First-principles data

At the LAK with a full core hole on r²SCAN geometries level, an O atom (of a hydroxyl; neighbours Zn at 1.97 Å (which has 4 O), Zn at 2.07 Å (4 O), Zn at 2.15 Å (4 O); H at 1.006 Å; 1.01 Å from the defect) at interstitial H (charge +1; as a hydroxyl; nearest metals Zn at 2.4 Å, Zn at 2.5 Å, Zn at 2.6 Å, In at 2.7 Å and Zn at 2.8 Å) in amorphous In-Zn oxide (In:Zn = 1:3) (1 eV broadening, energy scale calibrated to ZnO's measured peak) (remark: such values missed their lab check; a learned potential made the glass; includes a lasting rearrangement of the glass) shows a photon energy at which the O K-edge absorption cross section first reaches 0.25 Mb of 533.53 eV, a center of gravity of the O K-edge absorption from 528 to 548 eV of 539.38 eV and an E_peak of the O K-edge absorption (single peak) of 539.4 eV.
According to B2GP-PLYP-D3(BJ)//ωB97X-D3(BJ), the gas-phase dissociative electron attachment e⁻ + SnMe(OH)2 → Sn(OH)2 + CH3⁻ (remark: not checked against measurements) has a thermochemical onset at 0 K of 0.73 eV.
According to DD-PBE0 on HSE06 geometries, the Mg-vacancy pair (Mg_In–Va_In) in bixbyite indium(III) oxide (charge -1, spin 1/2, on the In site with 6 O at a mean 2.18 Å and the In site with 6 O at a mean 2.19 Å, about C1 symmetry, nucleus: In with 6 O at 2.14 to 2.42 Å, 3.28 Å from the atom with the most spin) has a C_Q(¹¹⁵In) of 207 MHz and a spin density integrated over the atom's Voronoi cell of -0.001 electrons.
According to r²SCAN with half a core hole, an O atom (neighbours Ga at 1.86 Å (which has 4 O), Zn at 1.99 Å (4 O), In at 2.14 Å (6 O); 2.71 Å from the defect) at an O vacancy (charge 0; the missing O was bonded to 3 In and 1 Zn; nearest metals In at 1.5 Å, In at 2.0 Å, In at 2.4 Å, Zn at 2.5 Å and Zn at 3.1 Å) in InGaZnO4 in the amorphous state (remark: such values missed their lab check; a learned potential made the glass) has a chemical shift of the O K absorption edge onset vs. the same atom with the defect absent of -0.15 eV and a defect-induced shift of the same atom's O K-edge absorption centroid of -0.21 eV.
According to transition-state theory on r²SCAN+rVV10, tetrakis(tert-butoxo)hafnium adsorbed on a full inhibitor layer of trimethoxy(propyl)silane (bound by Si(nPr)(OMe)3 → SiC5H13O2* + CH2O* + ½ H2; 2.0 per nm²), less one molecule per cell, on bare W(110) (1.48 nm² cell) (remark: not checked against measurements; the reference layer relaxed to a lower form; with estimated vibrations) has an Arrhenius activation energy for molecular desorption (250 °C) of 1.18 eV, a log10(A_des / s⁻¹) for molecular desorption at 250 °C of 20.8, a decadic logarithm of the molecular desorption rate constant in s⁻¹ at 150 °C of 6.8, a decadic logarithm of the molecular desorption rate constant in s⁻¹ at 250 °C of 9.5 and a decadic logarithm of the molecular desorption rate constant in s⁻¹ at 350 °C of 11.3.
According to r2SCAN, off-center F on the Ta site in tantalum metal (Ta) [Im-3m] (remark: not checked against measurements) has a formation energy relative to the most stable F site of 1.24 eV.
According to r²SCAN+rVV10//rev-vdW-DF2, the reaction Mo(CO)6* → Mo(CO)5* + CO* on Mo(321) (remark: this method puts whole depositions too far uphill) has a ΔE_rxn (species adsorbed separately) of -1.24 eV.
At the LC-ωPBE-D3(BJ)/SMD//B3LYP-D4 level, the aqueous oxidation of the Ge-Si bond of GeH-Si at a corner of a ten-atom cage cut from silicon and capped with H, as on a (111) face, with Si elsewhere (a cluster model of SiGe) by H2O2 (3 further explicit waters, etchant at 1 mol/L, an alternative to the lowest path found, one-step oxidation) (remark: this method missed its lab check; ωB97M-V's barriers for Ge and SiGe are far above those from measured etch rates) shows an effective activation Gibbs energy at 25 °C (maximum rise above the lowest preceding minimum, reactants included) of 162.1 kJ mol⁻¹.
According to r²SCAN on HSE06 geometries, B on Si's site next to interstitial Cr in diamond cubic Si [Fd-3m] (charge 0, spin 5/2, about C3v symmetry) has a net unpaired spin on all boron atoms combined of 0.08 electrons, a net unpaired spin on all chromium atoms combined of 3.59 electrons and a net unpaired spin on all silicon atoms combined of 1.33 electrons.
According to HSE06 on r²SCAN geometries, InGaZnO4 (space group R3m) doped with 1.4×10²¹ cm⁻³ Hf on 11.1% of the In sites (crystal with Ga and Zn in separate layers, periodic array of neutral dopants, at the undoped r2SCAN lattice, site symmetry m, no spin-orbit coupling) (remark: not checked against measurements; another form is close in energy, and other methods may prefer it) has an electron Fermi energy referenced to the conduction band edge of 1.322 eV.
According to HSE06 on r²SCAN geometries, the ISF in Ga0.75In0.25Sb (zinc blende, random alloy, (111) fault plane) (without segregation) (remark: the same calculation in r2SCAN missed its lab check) has a fault energy per unit area of 38.3 mJ/m².
According to r²SCAN+rVV10//rev-vdW-DF2, Ni(CO)3 on Ni/Si-terminated NiSi(111) in the presence of preadsorbed silicon (5.2 × 10¹⁴ atoms/cm²) (1.16 nm² cell) (remark: the same calculation in rev-vdW-DF2 missed its lab check on clean surfaces; an adsorbed state may be short-lived) has a change in adsorbate binding energy from the clean surface (positive = weakened, negative = strengthened) of 0.39 eV.
According to PBE0-D3(BJ)//ωB97X-D3(BJ), an intermediate of the gas-phase oxidative addition Ir(MeCp) + CH4 → IrH(MeCp)(CH3) (triplet, with both the old and the new bonds) (remark: not checked against measurements; strong spin-orbit coupling is left out) has an enthalpy relative to the separated reactants at 298 K of -78.2 kJ mol⁻¹.
At the RPBE//rev-vdW-DF2 level, the conversion of surface-bound IrCl3 and SiH3 into surface-bound IrCl2 and SiH3Cl on Ir(111) (remark: this method puts whole depositions too far uphill; a bond is so stretched that an adsorbate may be little more than its pieces) shows a ΔE_rxn (species adsorbed separately) of 0.40 eV.
According to PBEsol (partly with r²SCAN force constants) + T-matrix and Boltzmann transport, Na substituting for Ga in monoclinic gallium(III) oxide (octahedral Ga site, charge -2, no free-carrier scattering, 1e20 defects/cm³, averaged over directions) (remark: the same calculation in r2SCAN missed its lab check on dopants that give free carriers; the defect's scattering is probably a little low) has a lattice thermal conductivity (LTC) at T = 200 K of 23.3 W/(m K), a lattice thermal conductivity (LTC) at T = 400 K of 11.1 W/(m K) and a lattice thermal conductivity (LTC) at T = 600 K of 7.40 W/(m K).
At the r²SCAN+rVV10 level, Mg and Ge co-doped wurtzite AlN (25% and 25% of cation sites, respectively) (stress-free, one quasi-random Al24Mg12Ge12N48 cell) shows an effective coordination of N atoms of 3.7 and a mean bond length of nitrogen atoms of 1.909 angstrom.
At the TASK on r²SCAN+rVV10 geometries level, a short-circuited capacitor of tetragonal P4mm BaTiO3(001) with Ru-terminated RuAl(001) electrodes (17 cation planes thick, ending in TiO2, CsCl-type RuAl strained to fit the film, abrupt single-domain model) (remark: not checked against measurements; the electrode is strained by up to 5.9%; carriers spilled into the film in r2SCAN+rVV10, so barriers and fields reflect a pinned band edge, not the interface) shows an out-of-plane internal field E_int in the film (positive if parallel to the polarization) of -2.4 MV/cm.
At the LAK level, the Ta-Ga compound Ta6Ga5 [P63/mmc] (r2SCAN structure) shows a ballistic conductance per unit area across the (0001) plane of 0.376 ×10¹⁵ S/m², a ballistic conductance per unit area across the (10-10) plane of 0.328 ×10¹⁵ S/m², a ballistic conductance per unit area across the (11-20) plane of 0.327 ×10¹⁵ S/m² and a ballistic conductance per unit area across the (10-11) plane of 0.371 ×10¹⁵ S/m².
At the ωB97M-V//r²SCAN+rVV10 level, the etch step (*O)SiF3 + HF(g) → *OH + SiF4(g) (HF breaking the last Si-O back bond; once the site has reacted with 2 HF) on amorphous SiO2 (4.1 OH/nm²) (at a site where one Si atom starts bonded to F at 1.56, F at 1.57, F at 1.57, O at 1.60 Å, 1.45 nm² cell) (remark: r2SCAN+rVV10 missed its lab check on barriers; a lower path may exist; one patch of a glass that a learned potential made; one site of one small amorphous model; the surface is metastable, as it has a lower form) shows an intrinsic barrier from the adsorbed state of 1.29 eV, an energy of the TS referenced to the separated reactants of 0.84 eV and an activation energy of the reverse reaction, measured from the adsorbed products of 1.18 eV.
According to r2SCAN, an O atom (neighbours In at 2.14 Å (which has 6 O), In at 2.20 Å (5 O), In at 2.21 Å (6 O), In at 2.23 Å (6 O); 3.87 Å from the defect) at interstitial H (charge -1; as H on metal; nearest metals In at 1.9 Å, In at 2.0 Å, In at 2.7 Å, In at 2.9 Å and In at 3.4 Å) in amorphous In-Zn oxide (In:Zn = 5:1) (remark: not checked against measurements; a learned potential made the glass; usually not the lowest form at this charge; includes a lasting rearrangement of the glass; without the cell's charged background, about 0.2 eV higher per unit of positive charge; with the core hole its sign may differ) has an initial-state O 1s core-level binding energy shift relative to the O average in the defect-free film of 0.01 eV and an O 1s binding energy shift in the initial-state approximation, relative to the same atom without the defect of 0.42 eV.
At the r2SCAN level, an H atom (neighbours Zn at 1.66 Å (which has 3 O), Ga at 1.69 Å (3 O); nearest O at 2.58 and 2.79 Å) at an O vacancy holding one H (charge 0; as H on metal; the missing O was bonded to 2 Ga and 1 Zn; nearest metals Ga at 1.7 Å, Ga at 1.8 Å, Zn at 2.0 Å, Ga at 3.5 Å and Zn at 3.6 Å) in amorphous InGaZnO_x (In/Ga/Zn molar ratio 1/3/2) (remark: not checked against measurements; a learned potential made the glass; this form is never the stable one in HSE06) shows a one-third of the trace of the ¹H hyperfine tensor of 205 MHz, a smallest-magnitude principal value of the ¹H hyperfine tensor of 202 MHz, an intermediate-magnitude principal value of the ¹H hyperfine tensor of 204 MHz and a largest-magnitude eigenvalue of the ¹H hyperfine matrix of 210 MHz.
According to r2SCAN, Ta migration by the vacancy mechanism in MoSi2 [I4/mmm] (on Mo's site, paired with a vacancy of Mo) (remark: this method missed its lab check; may not be converged with the cell's size; a structure wasn't relaxed in its final electronic state; an upper bound) has an activation energy of diffusion at a fixed vacancy concentration of 6.37 eV.
At the PBEsol at r²SCAN's lattice level, the O-S pair (O_C–S_C) in 4H-silicon carbide [P63mc] (4H polytype, charge +2, C1 symmetry, local vibrational mode: the only one, in a phonon gap) (remark: its lab check passed, but had no case like this) shows a mode frequency (harmonic) of 658 1/cm.
At the B3LYP-D4/C-PCM with no outer waters level, aqueous [Sn(C2H3O2)(OH)5]²⁻ (octahedral, singlet, ligand bound by 1 carboxyl O; ligand, in any protonation state: acetate) shows a largest harmonic wavenumber of 3802 1/cm.
At the r²SCAN on r²SCAN+rVV10 geometries level, the reaction Si-O + NH3 → Si-NH2 + H-O of one molecule with one Si-O bond in MgSiO3 in the amorphous state (at one 1.65 Å bond picked for a low transition state, with the attacked Si bonded to 4 O, and the leaving O to 1 Si and 2 Mg at angles of 93° and 113° to the bond) (remark: barely checked against measurements; a learned potential made the glass; other bonds change too; probably about 0.2 eV too low, to judge by coupled cluster on molecules; the search is unsure in glasses with a metal; the highest of 2 saddles; includes the molecule's move from another atom, where it may react more easily) shows a transition-state energy above the molecule's lowest state beside the bond of 1.93 eV.
At the rev-vdW-DF2 level, the reaction SiH3Cl* → SiH3* + Cl* on Si-terminated ZrSi2(021) (axes c < a < b) (remark: not checked against measurements) shows a ΔE_rxn (species adsorbed separately) of -1.56 eV.
At the ωB97M-V/SMD//B3LYP-D4 level, the aqueous cleavage of the Si-N bond of Si(OH)3-N(CH3)2 (a cluster model of SiCN) by water (3 further explicit waters, in pure water, associative path) (remark: this method missed its lab check; ωB97M-V's Si-N barriers are far below those from measured etch rates) shows an effective activation Gibbs energy at 25 °C (maximum rise above the lowest preceding minimum, reactants included) of 49.0 kJ mol⁻¹ and a log10 of the per-bond transition state theory rate in s⁻¹ at 25 °C in pure H2O of 4.2.
According to r²SCAN+rVV10//rev-vdW-DF2, the reaction Ni(iPr-amd)2(g) + 4 SiH3Cl(g) → NiSi2(s) + 2 CH3CH(CH3)NCCH2(g) + 2 SiCl2(g) + 2 CH3CN(g) + C2H2(g) + 10 H2(g) (iPr-amd: N,N'-diisopropylacetamidinate) (remark: this method missed its lab check, putting depositions too far uphill) has an electronic reaction energy ΔE_r of 11.42 eV, a ΔG_rxn (200 °C, each gas at 1 bar) of 1.73 eV, a ΔG_rxn (300 °C, each gas at 1 bar) of 0.04 eV and a ΔG_rxn (400 °C, each gas at 1 bar) of -1.66 eV.
At the r2SCAN level, a Ga atom (bonded to 4 O; 3.38 Å from the defect) at interstitial H (charge +1; as a hydroxyl; nearest metals In at 2.5 Å, In at 2.7 Å, In at 2.7 Å, In at 2.9 Å and Ga at 2.9 Å) in amorphous InGaZnO_x (In/Ga/Zn molar ratio 3/2/1) (remark: such values missed their lab check; a learned potential made the glass; the sign means little, as η is near 1) shows a ⁷¹Ga quadrupolar coupling constant C_Q of 11.7 MHz and a quadrupolar asymmetry parameter η_Q of 0.95.
According to r²SCAN+rVV10, initially bare wurtzite ZnO(10-10), after replacing 4.5 O per nm² by 2 Br each (1.34 nm² cell) (remark: a rebuilt layer, which a real surface needn't reach) has a N_broken (back bonds, per cell) of 1.
At the CCSD(T)//ωB97X-D3(BJ) level, gaseous F3NO (name: trifluoramine oxide) (remark: not checked against measurements) shows an IP_vert of 14.25 eV, an adiabatic IP (cation fragments into a weakly bound complex) of 12.42 eV, an adiabatic electron affinity EA_ad of 2.69 eV and an anion VDE of 5.18 eV.
At the rev-vdW-DF2//r²SCAN+rVV10 level, the reaction Zr* + 4 F* + CF3COOH(g) → Zr vacancy + ZrF3(CF3COO)(g) + HF(g) at a top Zr atom (originally bonded to 6 F) on β-ZrF4(100) (1.54 nm² cell) (remark: r2SCAN+rVV10 missed its lab check on which materials etch) shows a total reaction energy per atom removed of 2.89 eV.